DFT results

Q: What does r²SCAN give for an O atom (bonded to 1 Ga and 2 Zn; 2.75 Å from the defect) at interstitial H (charge -1; as a hydroxyl; nearest metals Zn at 2.4 Å, Zn at 2.4 Å, Zn at 2.6 Å, Zn at 2.6 Å and Zn at 3.3 Å) in amorphous ternary oxide containing gallium and zinc in a mole ratio of 1 to 5 (remark: not checked against measurements; a learned potential made the glass; it may ionize in a larger cell; metals trap two of the electrons, and in HSE06 such forms are almost never as stable as charge +1; includes a lasting rearrangement of the glass; without the cell's charged background, about 0.2 eV higher per unit of positive charge; with the core hole its sign may differ)?
A: The initial-state O 1s binding energy relative to the average for oxygen in the defect-free film is -0.42 eV and the initial-state contribution to the O 1s binding energy shift, referenced to the same atom with no defect present is -0.38 eV.

Task: estimate the r²SCAN result for an O atom (bonded to 2 In and 1 Ga; 3.86 Å from the defect) at interstitial H (charge -1; as a hydroxyl; nearest metals In at 2.6 Å, In at 2.6 Å, In at 2.8 Å, Zn at 3.1 Å and In at 3.2 Å) in amorphous In-Ga-Zn oxide (In:Ga:Zn = 2:2:1) (remark: not checked against measurements; a learned potential made the glass; metals trap two of the electrons, and in HSE06 such forms are almost never as stable as charge +1; includes a lasting rearrangement of the glass; without the cell's charged background, about 0.2 eV higher per unit of positive charge; with the core hole its sign may differ).
Answer: initial-state O 1s binding energy relative to the average for oxygen in the defect-free film 0.19 eV and initial-state contribution to the O 1s binding energy shift, referenced to the same atom with no defect present -0.32 eV

Task: estimate the r²SCAN result for an O atom (bonded to 2 In, 1 Ga and 1 Zn; 3.88 Å from the defect) at an O vacancy holding one H (charge +1; as H on metal; the missing O was bonded to 2 In and 1 Ga; nearest metals Ga at 2.0 Å, In at 2.1 Å, In at 2.7 Å, Ga at 3.0 Å and Zn at 3.3 Å) in amorphous InGaZnO4 of low density (5.53 g/cm³) (remark: not checked against measurements; a learned potential made the glass; without the cell's charged background, about 0.2 eV higher per unit of positive charge; with the core hole its sign may differ).
Answer: initial-state O 1s binding energy relative to the average for oxygen in the defect-free film 0.42 eV and initial-state contribution to the O 1s binding energy shift, referenced to the same atom with no defect present -0.01 eV

Task: estimate the r²SCAN result for an O atom (bonded to 2 In and 1 Zn; 3.27 Å from the defect) at interstitial H (charge -1; as a hydroxyl; nearest metals Zn at 2.2 Å, In at 2.4 Å, Zn at 2.5 Å, In at 2.6 Å and Zn at 2.6 Å) in amorphous ternary oxide containing indium and zinc in a mole ratio of 1 to 3 (remark: not checked against measurements; a learned potential made the glass; it may ionize in a larger cell; metals trap two of the electrons, and in HSE06 such forms are almost never as stable as charge +1; includes a lasting rearrangement of the glass; without the cell's charged background, about 0.2 eV higher per unit of positive charge; with the core hole its sign may differ).
Answer: initial-state O 1s binding energy relative to the average for oxygen in the defect-free film -0.54 eV and initial-state contribution to the O 1s binding energy shift, referenced to the same atom with no defect present 0.20 eV

Task: estimate the r²SCAN result for an O atom (of a hydroxyl; neighbours In at 2.20 Å (which has 5 O), In at 2.23 Å (6 O), Zn at 2.31 Å (3 O); H at 0.981 Å; 0.98 Å from the defect) at interstitial H (charge -1; as a hydroxyl; nearest metals Zn at 2.6 Å, In at 2.6 Å, In at 2.7 Å, Ga at 2.8 Å and Ga at 3.1 Å) in amorphous In-Ga-Zn oxide (In:Ga:Zn = 4:2:3) (remark: not checked against measurements; a learned potential made the glass; it may ionize in a larger cell; metals trap two of the electrons, and in HSE06 such forms are almost never as stable as charge +1; without the cell's charged background, about 0.2 eV higher per unit of positive charge; with the core hole its sign may differ).
Answer: initial-state O 1s binding energy relative to the average for oxygen in the defect-free film 1.05 eV and initial-state contribution to the O 1s binding energy shift, referenced to the same atom with no defect present 1.14 eV

Task: estimate the r²SCAN result for an O atom (bonded to 2 In and 1 Ga; 3.51 Å from the defect) at interstitial H (charge +1; as a hydroxyl; nearest metals Zn at 2.5 Å, In at 2.7 Å, Zn at 2.7 Å, In at 2.8 Å and Zn at 2.8 Å) in non-crystalline In–Ga–Zn oxide with [In]:[Ga]:[Zn] = 3:1:1 (remark: not checked against measurements; a learned potential made the glass; without the cell's charged background, about 0.2 eV higher per unit of positive charge; with the core hole its sign may differ).
Answer: initial-state O 1s binding energy relative to the average for oxygen in the defect-free film -0.45 eV and initial-state contribution to the O 1s binding energy shift, referenced to the same atom with no defect present -0.02 eV

Q: What does r²SCAN give for an O atom (neighbours In at 2.12 Å (which has 5 O), In at 2.15 Å (5 O), In at 2.20 Å (5 O), In at 2.27 Å (6 O)) in amorphous ternary oxide containing indium and gallium in a mole ratio of 3 to 1 (pristine structure from quench run 4) (remark: not checked against measurements; a learned potential made the glass)?
A: The initial-state O 1s binding energy relative to the average for oxygen in the defect-free film is 0.46 eV.

Q: What does r²SCAN give for an O atom (bonded to 1 In and 3 Zn; 1.97 Å from the defect) at interstitial H (charge -1; as a hydroxyl; nearest metals Ga at 2.3 Å, In at 2.4 Å, Zn at 2.7 Å, In at 2.7 Å and Zn at 2.8 Å) in non-crystalline In–Ga–Zn oxide with [In]:[Ga]:[Zn] = 2:1:2 (remark: not checked against measurements; a learned potential made the glass; it may ionize in a larger cell; metals trap two of the electrons, and in HSE06 such forms are almost never as stable as charge +1; without the cell's charged background, about 0.2 eV higher per unit of positive charge; with the core hole its sign may differ)?
A: The initial-state O 1s binding energy relative to the average for oxygen in the defect-free film is -0.34 eV and the initial-state contribution to the O 1s binding energy shift, referenced to the same atom with no defect present is 0.08 eV.